Simulation summary

With HSE06-D3(BJ)//r2SCAN+rVV10, we obtain for the etch step (*Si)2(*SiH)Si• + HF(g) → (*Si)2(*SiH)SiF + H(g) (the dangling bond taking F from HF) on Si(100)-(2×1):H with one H per dimer atom (in-plane cell area of 1.18 nm²) (remark: its k-points omit Γ, so the gap may be too wide) a calculated gap of the thin slab with its surface states (before the step) of 1.47 eV, a highest occupied level of the slab (before the step, relative to vacuum) of -5.30 eV, a lowest unoccupied level of the slab (before the step, relative to vacuum) of -3.83 eV, a calculated gap of the thin slab with its surface states (after the step, with any gaseous product gone) of 2.09 eV, a highest occupied level of the slab (after the step, with any gaseous product gone, relative to vacuum) of -5.70 eV and a lowest unoccupied level of the slab (after the step, with any gaseous product gone, relative to vacuum) of -3.61 eV. With r2SCAN+rVV10 on rescaled r2SCAN geometries, we obtain for Cl trapped at a vacancy in V (space group Im-3m) (chlorine uptake from HCl with H<sub>2</sub> evolution, at a site bordered by 10 V, counting the cost of creating the vacancy) (remark: not checked against measurements; run without spin, though r2SCAN would give the crystal moments) a solution energy (without zero-point energy) of 1.75 eV and a solution energy (with zero-point energy from r2SCAN) of 1.74 eV.